Computed values

crystal & space group & system & functional & remark & ionization energy [eV] \\
\hline
post-perovskite MgGeO3 & Cmcm & (110) surface, 8.1 Å film & GGA-PBEsol & - & 6.24 \\
NaBeP & P6_3/mmc & (11-20) surface, 5.5 Å slab & GGA-PBEsol & - & 4.62 \\
MnPt2Se6 & - & P substituting for Se (next to 1 Mn and 2 Pt) in a sheet, 1 in 18 & r2SCAN+rVV10 & doubtful & 5.65 \\
Ga3Al2P5 & Imm2 & (100) surface, 3.9 Å slab & r²SCAN & - & 6.04 \\
CdZn2SeTe2 & I-4m2 & (100) surface, 8.6 Å slab & GGA-PBEsol & - & 5.19 \\
CaH2F4 & Fddd & (010) surface, 10.1 Å slab & GGA-PBEsol & - & 8.76 \\
SiSbSe3 & R-3 & nanosheet, 1 monolayer & rVV10 & - & 5.63 \\
Bi2Sb2S3Se3 & - & P replacing Sb (6-fold site) in a sheet, site fraction 1/12 & r²SCAN & doubtful & 5.61 \\
Sn2PtS5Se & - & nanosheet & optB88-vdW & doubtful & 6.57 \\
tin sesquisulfide & - & nanosheet & rev-vdW-DF2 & - & 5.82 \\
CuSO4 & - & neutral O vacancy (2-fold site) in a sheet, 24-atom cell & TM & doubtful & 7.30 \\
copper(III) oxide & Fdd2 & (110) surface, 3.7 Å slab & HSE & - & 7.53 \\